Computed values

Formula & Symmetry & Case & Method & Remark & Defect formation energy [eV] \\
\hline
Cu1 In1 Pd1 Ti1 & F4̄3m, no. 216 & neutral titanium-on-palladium antisite (TiPd), 32-atom cell, from the pure elements & PBEsol & - & 1.93 \\
Ag1 C1 Ca2 Ir1 & P4/mmm, no. 123 & neutral xenon interstitial (Xeᵢ), 30-atom cell, from the pure elements & HSE06 & doubtful: it includes the strain energy of another functional's geometry & 5.05 \\